DFT results

According to optB86b-vdW, a 2D sheet of Sn2O3 (R-3, No. 148) (2-layer slab) has a calculated lowest direct band-gap energy E_dir of 2.826 eV.
According to PET-OMAD-S (machine-learned potential), cadmium on the aluminum site in AlAu (Cmcm, No. 63) (1-in-12 replacement) has a substitution energy of 0.57 eV.
At the DFT-r2SCAN level, chromium on the copper site (site 2 of 2) in kesterite-type ZnCu2GeTe4 (1-in-8 replacement) shows a substitution energy of 0.39 eV.
At the HISS level, Pt6Te7I (Pm, No. 6) (middle pair) shows a DOS within ~0.4 eV of EF of 0.302 states/eV per atom.
According to r2SCAN+SOC, palladium on the platinum site in Pt2Mo5Nb (P-4m2, No. 115) (1-in-8 replacement) has a DOS within ~0.4 eV of EF of 1.007 states/eV per atom.
At the WC level, platinum on the gallium site (3-fold site) in Ga3Fe (P42/mnm, No. 136) (doped with 8.33% platinum) (remark: doubtful: the moment doesn't fit the electron count, so bands are partly filled on this k-mesh) shows a net magnetic moment of the simulation cell (spin only) of 3.5 μ_B and a largest atomic spin magnetic moment of 1.054 μ_B.
At the DFT-HSE06 level, a neutral strontium-on-indium antisite defect (site 1 of 5) in In6IrSr (Pmma, No. 51) (32-atom supercell, referenced to the pure elements) (remark: doubtful: it includes the strain energy of another functional's geometry) shows a defect formation enthalpy ΔHf of 0.98 eV.
According to DFT-PBEsol, Pt3Ni2Ru (Amm2, No. 38) has a total magnetic moment per atom of 0.23 μB/atom.
According to DFT-PBEsol, Pd3PtW2 (Pmm2, No. 25) (remark: without LO-TO splitting) has a maximum zone-center phonon frequency (no LO-TO splitting) of 224 1/cm.
According to GAM, a neutral Cu vacancy (6-fold site) in Cu2ZnO4 (R3m) (28-atom cell) has a DOS within ~0.4 eV of EF of 0.837 states/eV per atom.
According to DFT-r2SCAN, Al2ScN3 (P-6m2, No. 187) has an a-axis lattice constant of 3.469 Å and a lattice constant c of 12.72 Å.
According to DFT-r2SCAN, Ag2In (Pnma) has a cell volume per atom of 18.9 Å³ per atom.